crystal & space group & case & theory & remark & result \\
\hline
BaLi₂O₄Si & I4̄2m, tetragonal & +2% biaxial strain in the (100) plane & GW (G0W0@HSE06) & - & absorption edge at α = 10 μm⁻¹ 8.518 eV; reflectance (589 nm) 6.056 %; index of refraction at 589 nm 1.653; imaginary refractive index (589 nm) 0.000; index of refraction at 193 nm 1.813; imaginary refractive index (193 nm) 0.000 \\
Ruddlesden-Popper O₄SnSr₂ & I4/mmm, tetragonal & at 3 GPa & mBJ & - & absorption edge at α = 10 μm⁻¹ 5.914 eV; reflectance (589 nm) 8.088 %; index of refraction at 589 nm 1.795; imaginary refractive index (589 nm) 0.000; index of refraction at 193 nm 2.181; imaginary refractive index (193 nm) 0.233 \\
orthorhombic S₂Si & - & -3% biaxial strain in the (010) plane & RS-DDH & doubtful: the result may owe much to the strain of another method's geometry & absorption edge at α = 10 μm⁻¹ 5.987 eV; reflectance (589 nm) 11.86 %; index of refraction at 589 nm 2.050; index of refraction at 193 nm 2.654; imaginary refractive index (193 nm) 0.286 \\
HfSi3C4 & P-43m & Imm2 order with 50% unlike pairs & r2SCAN meta-GGA & - & absorption edge at α = 10 μm⁻¹ 3.060 eV; reflectance (589 nm) 28.60 %; index of refraction at 589 nm 3.299; imaginary refractive index (589 nm) 0.000; index of refraction at 193 nm 2.748; imaginary refractive index (193 nm) 2.323 \\
HfPtS₃Te & P3m1, trigonal & +1.5% uniaxial strain along [0001] & HSE12s & - & absorption edge at α = 10 μm⁻¹ 1.868 eV; reflectance (589 nm) 42.99 %; index of refraction at 589 nm 4.249; imaginary refractive index (589 nm) 1.504; index of refraction at 193 nm 2.740; imaginary refractive index (193 nm) 1.732 \\
O₉Pb₂SnZr₃ & Cmmm, orthorhombic & - & evGW@r2SCAN & - & absorption edge at α = 10 μm⁻¹ 3.801 eV; reflectance (589 nm) 19.46 %; index of refraction at 589 nm 2.579; imaginary refractive index (589 nm) 0.000; index of refraction at 193 nm 2.542; imaginary refractive index (193 nm) 1.833 \\
Ag₂CdS₂Se₂Si & C2, monoclinic & +1.6% biaxial strain in the (001) plane & TASK & - & absorption edge at α = 10 μm⁻¹ 3.468 eV; reflectance (589 nm) 18.31 %; index of refraction at 589 nm 2.496; imaginary refractive index (589 nm) 0.024; index of refraction at 193 nm 2.065; imaginary refractive index (193 nm) 1.269 \\
Sr2ZrO2Se2 & I4/mmm & - & TASK & - & absorption edge at α = 10 μm⁻¹ 3.520 eV; reflectance (589 nm) 15.35 %; index of refraction at 589 nm 2.288; imaginary refractive index (589 nm) 0.000; index of refraction at 193 nm 2.605; imaginary refractive index (193 nm) 1.200 \\
Mg₂SSe₃Zn₂ & P4̄2₁m, tetragonal & - & DFT-LDA & - & absorption edge at α = 10 μm⁻¹ 3.282 eV; reflectance (589 nm) 22.97 %; index of refraction at 589 nm 2.839; imaginary refractive index (589 nm) 0.064; index of refraction at 193 nm 2.150; imaginary refractive index (193 nm) 1.944 \\
MgTe & P4₂/mnm, tetragonal & - & RS-DDH & - & absorption edge at α = 10 μm⁻¹ 4.352 eV; reflectance (589 nm) 15.26 %; index of refraction at 589 nm 2.282; imaginary refractive index (589 nm) 0.000; index of refraction at 193 nm 2.245; imaginary refractive index (193 nm) 2.146 \\
CrO₆Zn₃ & R3, rhombohedral & - & mBJ & - & absorption edge at α = 10 μm⁻¹ 1.316 eV; reflectance (589 nm) 27.08 %; index of refraction at 589 nm 2.702; imaginary refractive index (589 nm) 1.057; index of refraction at 193 nm 1.375; imaginary refractive index (193 nm) 0.848 \\
H₆Rb₃Rh & Fm3̄m, cubic & at 3 GPa & HSEsol & - & absorption edge at α = 10 μm⁻¹ 5.551 eV; reflectance (589 nm) 9.362 %; index of refraction at 589 nm 1.882; imaginary refractive index (589 nm) 0.000; index of refraction at 193 nm 2.078; imaginary refractive index (193 nm) 1.374 \\
BiCl₆CsMg & P312, trigonal & at 3 GPa & DD-RSH-CAM & - & absorption edge at α = 10 μm⁻¹ 6.366 eV; reflectance (589 nm) 7.801 %; index of refraction at 589 nm 1.775; imaginary refractive index (589 nm) 0.000; index of refraction at 193 nm 2.535; imaginary refractive index (193 nm) 0.186 \\
AlB₄N₃P₂ & R3m, rhombohedral & - & GW (G0W0@HSE06) & - & absorption edge at α = 10 μm⁻¹ 5.393 eV; reflectance (589 nm) 18.12 %; index of refraction at 589 nm 2.482; imaginary refractive index (589 nm) 0.000; index of refraction at 193 nm 3.399; imaginary refractive index (193 nm) 0.651 \\
CdLi₄N₂ & C2/m, monoclinic & -1.2% biaxial strain in the (0001) plane & r2SCAN+D4 & - & absorption edge at α = 10 μm⁻¹ 2.239 eV; reflectance (589 nm) 28.57 %; index of refraction at 589 nm 3.276; index of refraction at 193 nm 1.363; imaginary refractive index (193 nm) 1.151 \\
CH4 & I-43m & - & r2SCAN0 & - & absorption edge at α = 10 μm⁻¹ 10.79 eV; reflectance (589 nm) 2.537 %; index of refraction at 589 nm 1.379; imaginary refractive index (589 nm) 0.000; index of refraction at 193 nm 1.443; imaginary refractive index (193 nm) 0.000 \\